monoclinic MgSnGe<sub>2</sub>N<sub>4</sub> in Cm by r2SCAN -> electron effective mass m* 0.61 m_e
hexagonal tungsten molybdenum sulfide WMoS<sub>4</sub> in P-6m2, +1.5% biaxial strain in the (0001) plane by GFN1-xTB (tight binding) (remark: doubtful: it relaxed to a cell whose proportions differ from the given one's by over 8%) -> electron effective mass m* 0.80 m_e
Sn2HfTiO6 in Amm2 by PBEsol+U -> electron effective mass m* 0.36 m_e
α-quartz SiO2 in P3221, +2% uniaxial strain along [11-20] by PBEsol -> electron effective mass m* 0.50 m_e [experimental value: SiO2 (amorphous): electron mass = 0.5 m_e (film, tunnelling effective mass, thermally grown thin oxide, Fowler-Nordheim tunnelling)]
monoclinic lanthanum yttrium oxide LaYO<sub>3</sub> in C2/m, -2% biaxial strain in the (001) plane by r2SCAN (remark: doubtful) -> electron effective mass m* 1.35 m_e
CaMgPI in R3m by PBE+D3(BJ) -> electron effective mass m* 0.48 m_e
monoclinic Ga<sub>8</sub>P<sub>3</sub>As<sub>5</sub> in P2, -2.25% uniaxial strain along [100], other dimensions held by r2SCAN -> electron effective mass m* 0.17 m_e
trigonal Ga<sub>4</sub>TeSe<sub>3</sub> in P3m1, +1% uniaxial strain along [0001], other dimensions held by PBEsol -> electron effective mass m* 0.08 m_e
orthorhombic tin tungsten oxide SnWO<sub>5</sub> in Pmm2 by PBE -> electron effective mass m* 0.50 m_e
gallium phosphide GaP by PBE+D3(BJ) (remark: doubtful) -> electron effective mass m* 0.31 m_e [experimental value: electron mass = 0.35 m_e (zincblende, X minimum)]
monoclinic calcium cadmium chloride CaCdCl<sub>4</sub> in P2/m by PBE+D4 -> electron effective mass m* 0.48 m_e
orthorhombic SnC<sub>2</sub>O<sub>6</sub> in C222 by PBEsol -> electron effective mass m* 0.65 m_e
ScGa2AlO6 in R3 by r2SCAN -> electron effective mass m* 0.37 m_e
Ruddlesden-Popper Sr2ZrO4 in I4/mmm, -2.4% uniaxial strain along [001], other dimensions held by LDA (remark: doubtful) -> electron effective mass m* 0.49 m_e
rhombohedral scandium aluminum oxide Sc<sub>3</sub>AlO<sub>6</sub> in R3 by PBE (remark: doubtful) -> electron effective mass m* 2.67 m_e
tetragonal strontium titanium nitride SrTiN<sub>2</sub> in P4/nmm, at 20 GPa by PBEsol (remark: doubtful) -> electron effective mass m* 0.15 m_e
CuGaCl4 in C2/m by PBE+D3(BJ) -> electron effective mass m* 0.63 m_e
orthorhombic yttrium indium aluminum nitride Y<sub>2</sub>In<sub>3</sub>AlN<sub>6</sub> in Amm2 by PBEsol -> electron effective mass m* 0.12 m_e
monoclinic SnGe<sub>3</sub>Se<sub>2</sub>S<sub>2</sub> in Pm, +3% biaxial strain in the (001) plane, other dimensions held by GLLB-SC (remark: doubtful) -> electron effective mass m* 0.32 m_e
LaYGa2O6 in P4/mmm by PBEsol -> electron effective mass m* 0.52 m_e
trigonal TiSiC<sub>2</sub> in P3m1 by revPBE -> electron effective mass m* 0.26 m_e
molybdenum sulfide MoS<sub>2</sub>, nanosheet, -1.5% uniaxial strain along a shortest lattice vector by GFN1-xTB (tight binding) -> electron effective mass m* 0.54 m_e
TiSiO4 in F-43m by PBEsol+U (remark: doubtful) -> electron effective mass m* 5.96 m_e
orthorhombic lead bismuth zirconium oxide PbBi<sub>2</sub>ZrO<sub>6</sub> in Pmm2 by PBEsol -> electron effective mass m* 0.59 m_e
orthorhombic SnSiO<sub>4</sub> in Cmmm, +1.5% shear strain between [010] and [100] by PBEsol -> electron effective mass m* 0.27 m_e
rhombohedral scandium gallium aluminum oxide ScGaAl<sub>2</sub>O<sub>6</sub> in R3 by PBE -> electron effective mass m* 0.47 m_e
delafossite CuScO<sub>2</sub> in R-3m by PBEsol -> electron effective mass m* 0.65 m_e
HfWO5 in I4mm by PBEsol -> electron effective mass m* 0.44 m_e
rhombohedral SnSi<sub>6</sub>C<sub>7</sub> in R3m, +3% biaxial strain in the (0001) plane, other dimensions held by GFN1-xTB (tight binding) -> electron effective mass m* 0.69 m_e
rhombohedral GeSi<sub>6</sub> in R3m by PBE -> electron effective mass m* 0.29 m_e
TaMo2ReS8 in Pmm2, +2% biaxial strain in the (010) plane, other dimensions held by PBE+D3(BJ) (remark: doubtful) -> electron effective mass m* 1.08 m_e
MgY2Te4 in P-6m2, +2% biaxial strain in the (0001) plane, other dimensions held by r2SCAN -> electron effective mass m* 1.02 m_e